First-principles data

crystal	space group	case	theory	remark	electronic density of states near the Fermi level (within about 0.4 eV) [states/eV per atom]
In5AlAs6	#2	neutral As antisite on the Al site, 48-site supercell	r²SCAN+rVV10	-	0.449
PdCu6	#166	-	DFT-PBEsol	-	0.305
Cu2ZnO4	#160	Al incorporated on the Zn sublattice (6-fold site), 1 in every 4 substituted	DFT (LDA)	-	0.769
Sr3TiAl2O9	#164	neutral Sr vacancy (site 2 of 2), 45-site supercell	MN12-L	-	0.588
Nb14MoIn	P4/mmm	V substituting for Nb (site 2 of 5), 1 in 28	DFT (LDA)	-	1.111
Sc2SbTe	#123	S incorporated on the Te sublattice, 1 in every 8 substituted	DFT-HSE06	doubtful	0.354
PtAgCuAl9	#99	-	DFT-PBEsol	-	0.302
Sc4SiS3	I4/mmm	P substituting for S (site 1 of 2), 1 in 12	r²SCAN+SOC	-	0.338